First-principles data

WMo2S2Se4 [Cm], +2.4% [010] uniaxial strain, lateral dimensions fixed
functional: r2SCAN+D3(BJ)
remark: without LO-TO splitting
ω_max(Γ): 406 1/cm

ordered CaHgSi0.5Ge0.5 [P-6m2]
functional: DFT (LDA)
elastic stiffness constant C33: 55.85 GPa
elastic stiffness constant C44: 32.11 GPa
Poisson's ratio νH in the Hill approximation: 0.250
polycrystalline P-wave velocity: 3.787 km/s
polycrystalline shear wave velocity: 2.185 km/s
θD^el: 256.3 K

Ta8ZrNb [P-1]
functional: BEEF-vdW
near-Fermi-level density of states (DOS, window half-width ≈ 0.4 eV): 1.453 states/eV per atom
ΔH_mix relative to Ta4Nb (I4/m) and Ta4Zr (I4/m): 13.25 meV atom⁻¹

CsRbLi2HfSe4 [P2]
functional: DFT-HSE06
computed electronic band gap: 3.6 eV

MnSeF [P3m1], +0.75% [11-20]/[1-100] shear strain
functional: DFT (LDA)
near-Fermi-level density of states (DOS, window half-width ≈ 0.2 eV): 0.436 states/eV per atom
⟨vF⟩: 2.653 10⁵ m/s
spin polarization ratio near the Fermi energy: 65.09 %
largest on-site spin moment: 3.823 μ_B
energy difference ΔE with respect to the unstrained lattice: 0.072 meV atom⁻¹
shearing stress (τ): 0.190 GPa

Ag3As11 [Cm], -1% biaxial strain parallel to (001)
functional: DFT-r2SCAN
remark: doubtful: a label or description may not fit the structure that was computed
mean in-plane stress (negative in compression): -0.711 GPa

LaYAg2 [Amm2]
functional: DFT-PBEsol
remark: without LO-TO splitting
ω_max(Γ): 133 1/cm

LaY2LuO6 [P3m1], -1% biaxial strain in the (0001) plane
functional: DSH+SOC
computed direct gap Eg,dir: 6.977 eV